Compound, Space group, Method, E_form [eV per atom]
tetragonal AlO₃Sb, "P4mm, no. 99", rev-vdW-DF2, -2.3